DFT results

Crystal & System & Theory & Remark & Result \\
\hline
Si dangling bond bonded to three C atoms near the interface between nitrided SiO$_{2}$ and the polar faces of 4H-SiC & 0.7 Å into the 4H-SiC from interface 1, the Si face, (0001), of 4H-SiC against nitrided SiO2, total charge 0, reaction: Si-F + H2O → Si-OH + HF & HSE06 hybrid DFT & one path at one site in one model; an end point may not be fully relaxed; the path dips below its start; not checked against measurements & energy of the initial state relative to the neutral passivated site alone and H2O in the gas 0.58 eV \\
near-interface Si dangling bond (back bonds: 2 Si, 1 O) in Al$_{2}$O$_{3}$ on Si(001) & 0.6 Å into the Si from interface 2, the lower (001) face of Si against Al2O3, total charge 0, reaction: Si-H + H2O → Si-OH + H2 & HSE06 hybrid DFT & one path at one site in one model; not checked against measurements & energy of the initial state relative to the neutral passivated site alone and H2O in the gas -0.64 eV; energy of the transition state relative to the neutral passivated site alone and H2O in the gas 0.82 eV; energy of the final state relative to the neutral passivated site alone and H2O in the gas -0.86 eV \\